Within r²SCAN, the (001) surface of Ce2NiGa10 in I4/mmm (ending in half a plane of Ga over Ga and Ce) is found to have a work function of 4.20 eV. Within r²SCAN, the (100) face of orthorhombic Ca1 Ge2 Ni1 in Cmcm (Ca1 Ge2 Ni1-terminated, with Ca1 Ge2 Ni1 beneath) is found to have a work function of 3.75 eV. The (10-11) face of Chevrel-phase Mo₃S₄ (S-terminated, with MoS beneath) was studied in r²SCAN, where its work function equals 5.26 eV. Within r²SCAN, the (001) face of triclinic Mo6 S4 Se4 Sr1 in P1 (terminated by half a plane of Sr, with Se and MoS beneath) is found to have a work function of 3.99 eV. Within r²SCAN, the (111) face of double perovskite Ba₂CaOsO₆ (Ba-terminated, with 3 O beneath) is found to have a work function of 3.32 eV. Within r²SCAN, the (001) face of tetragonal In2 O1 Sc4 in I4/mmm (Sc-terminated, with In beneath) is found to have a work function of 3.62 eV. Within r²SCAN, the (01-12) surface of Li2BaMg2Si2 in R-3m (ending in Ba over Li) is found to have a work function of 2.13 eV. Within r²SCAN, the (100) face of orthorhombic B4 Mn1 V1 W2 in Pmm2 (VWB₂-terminated, with WMnB₂ beneath) is found to have a work function of 4.40 eV. Within r²SCAN, the (10-11) face of hexagonal Ba3 O3 S4 V2 in P6₃ (BaS-terminated, with V beneath) is found to have a work function of 3.40 eV. Within r2SCAN+rVV10, the (201) face of orthorhombic Sb4 Sc3 Zr1 in Cmmm (Sb4 Sc3 Zr1-terminated, with Sb4 Sc3 Zr1 beneath) is found to have a work function of 4.06 eV. The (110) surface of Ta5Si in Cmmm (ending in half a plane of Si over Ta) was studied in r²SCAN, where its work function equals 4.34 eV. Within r²SCAN, the (001) face of orthorhombic In3 O2 Sr7 in Cmmm (Sr₂In₃-terminated, with Sr₅O₂ beneath) is found to have a work function of 3.09 eV. Within r²SCAN, the (001) face of monoclinic Co4 Ga1 Y4 in C2/m (terminated by half a plane of Ga, with Co beneath) is found to have a work function of 3.78 eV. Within r²SCAN, the (011) face of orthorhombic Al5 Mo1 Ru6 in Immm (terminated by half a plane of Ru, with Al, Ru, Al, Ru, Al, Ru and Mo beneath) is found to have a work function of 4.27 eV. The (10-10) surface of Mg3Sn in P63/mmc (ending in 2 Mg over MgSn) was studied in r²SCAN, where its work function equals 3.67 eV. Within r²SCAN, the (10-11) face of trigonal Al2 Ga2 La1 Sc1 in P-3m1 (terminated by half a plane of Sc, with Ga beneath) is found to have a work function of 3.57 eV.